crystal & symmetry & system & theory & remark & result \\
\hline
gaseous MoCl2Br & - & name: bromodichloromolybdenum & ωB97M-V without VV10//ωB97X-D3(BJ) & not checked against measurements & average static electronic dipole polarizability 13.6 Å^3 \\
a-InGaZnO4 at a low density of 4.75 g/cm³ & - & In atom (bonded to 5 O; to 6 O without the defect; 2.94 Å from the defect) at interstitial H (charge -1; as a hydroxyl; nearest metals Zn at 2.4 Å, In at 2.7 Å, In at 2.8 Å, Zn at 2.9 Å and In at 2.9 Å) & r²SCAN & such values missed their lab check, which had only other elements; a learned potential made the glass; metals trap two of the electrons, and in HSE06 such forms are almost never as stable as charge +1; includes a lasting rearrangement of the glass; the sign means little, as η is near 1 & ¹¹⁵In nuclear quadrupole coupling constant (C_Q) -86 MHz; asymmetry parameter η of the electric field gradient tensor 0.96 \\
4H-SiC & P63mc & Mn on C's site, 4H polytype, quasi-cubic (k) C site, charge +2, 3 unpaired electrons, Mn relaxed off the site, like an interstitial beside a vacancy & HSE06 & from a small supercell, whose images affect the defect strongly & on-site force constant of Mn along the softest direction 14.6 eV/Å²; Mn self-force constant in the principal direction of intermediate stiffness 24.2 eV/Å²; on-site force constant of Mn along the stiffest direction 24.3 eV/Å² \\
gaseous C2HCl3 & - & name: trichloroethylene & B2GP-PLYP-D3(BJ)//ωB97X-D3(BJ) & - & ionisation energy (vertical) 9.52 eV; AIE 9.24 eV; adiabatic EA 0.45 eV \\
gaseous IrMeF2⁺ & - & quartet, cation of: difluoro(methyl)iridium & r2SCAN-D4//ωB97X-D3(BJ) & the doublet is spin-contaminated, so the true gap may differ much & doublet–quartet electronic energy gap (ED − EQ) 0.26 eV \\
a-SiO2 terminated by OH at an areal density of 4.1 nm⁻² & - & band of the Si-O stretch of OH bonded to Si (mixed with the motion of the slab's own bonds; the lower in wavenumber of 2 such; one mode per cell) at the reacting site before the step O-H* + SiH2I2 → O-SiH2I* + HI, 1.5 nm² cell & PBEsol & such values missed their lab check in r2SCAN+rVV10; one small patch, and a learned potential made the glass; less sure, as it couples to atoms that were held & ω_harm 899 1/cm \\
otherwise H-terminated Si(110) & - & reaction SiCl3* + H* → SiCl2* + HCl(g) (elimination from an adsorbed fragment; the group's Cl leaves with the other site's H, and its Si atom bonds to that site) at two bonded surface atoms (Ge-SiCl3 and Ge-H), 1.25 nm² cell & HSE06-D3(BJ)//r2SCAN+rVV10 & not checked against measurements; the saddle may be that of another motion & Ea 2.60 eV; reverse activation barrier Ea,r with respect to the adsorbed products 0.44 eV \\
amorphous In-Ga-O with In:Ga = 1:1 & - & O atom (neighbours Ga at 1.87 Å (which has 4 O), In at 2.15 Å (6 O), In at 2.19 Å (6 O); 3.26 Å from the defect) at an O vacancy (charge +2; the missing O was bonded to 1 In and 2 Ga; nearest metals Ga at 1.8 Å, In at 2.3 Å, Ga at 2.7 Å, Ga at 2.8 Å and In at 3.2 Å) & r²SCAN & not checked against measurements; a learned potential made the glass; includes a lasting rearrangement of the glass; without the cell's charged background, about 0.2 eV higher per unit of positive charge; with the core hole its sign may differ & O 1s BE shift (initial state only) vs. mean O BE of the defect-free film -0.73 eV; initial-state ΔBE(O 1s) vs. the same atom without the defect -0.56 eV \\
H-transfer step from adsorbed CH3N(CH2)CH2 to the Ni(111) surface, CH3N(CH2)CH2* → CH3N(CH)CH2* + H* & - & - & rev-vdW-DF2 & - & carbon-hydrogen distance in the activated complex (bond being broken) 1.69 angstrom; imaginary frequency of the transition state (magnitude, rigid slab) 842 1/cm; net Bader charge of the adsorbate at the transition state -0.36 e; E_ZPE(TS) − E_ZPE(IS) -0.14 eV \\
Heusler ScNi2Ga & - & r2SCAN structure & r²SCAN & - & specific Sharvin conductance, (001) plane 0.759 ×10¹⁵ S/m²; specific Sharvin conductance, (110) plane 0.866 ×10¹⁵ S/m²; specific Sharvin conductance, (111) plane 0.935 ×10¹⁵ S/m² \\
gaseous Si2H5 & - & name: disilanyl radical & ωB97X-D3(BJ) & - & ZPE 1.089 eV; harmonic wavenumber of the lowest-frequency vibration 135 1/cm; ω_max (harmonic) 2254 1/cm \\
GeS2 → GeS + S (gas phase) & - & - & B2GP-PLYP-D3(BJ)//ωB97X-D3(BJ) & not checked against measurements & bond cleavage energy at 0 K 2.68 eV \\